{"compound": "Ba3Cu3Si2", "space_group": "#166", "method": "r2SCAN+SOC", "density of states within about 0.4 eV of the Fermi energy [states/eV per atom]": 0.377}
{"compound": "Sc3As2", "space_group": "#62", "system": "neutral As vacancy (7-fold site), calculated in a cell of 40 atoms", "method": "GGA-PBEsol", "density of states within about 0.4 eV of the Fermi energy [states/eV per atom]": 0.870}
{"compound": "Y3Rh2AgIn3", "space_group": "#189", "method": "DFT-LDA", "density of states within about 0.4 eV of the Fermi energy [states/eV per atom]": 0.612}
{"compound": "Mn12Ge2SnSi", "space_group": "#202", "method": "GGA-PBEsol", "density of states within about 0.4 eV of the Fermi energy [states/eV per atom]": 1.360, "spin polarisation in the vicinity of the Fermi level [%]": 35.35, "G_VRH [GPa]": 67.03, "Young's modulus (Voigt–Reuss–Hill average) [GPa]": 183.0, "highest Gamma-point phonon wavenumber of the calculated cell [1/cm]": 417.4, "largest local magnetic moment (spin contribution) [μ_B]": 0.829}